First-principles data

We ran r²SCAN on fluorine in an interstitial position (F(i)) in α-BeO and found that its nearest-neighbor F-Be distance (charge state +1) is 1.67 angstrom and its nearest-neighbor F-Be distance (charge state -1) is 1.58 angstrom.